First-principles data

indium phosphide, point defect K_In, charge state -2, K relaxed off-center / PBEsol / on-site spring constant k_min of potassium in the most compliant direction 2.5 eV/Å² / on-site IFC of K (intermediate axis) 2.5 eV/Å² / largest eigenvalue of the on-site force-constant matrix of K 5.7 eV/Å²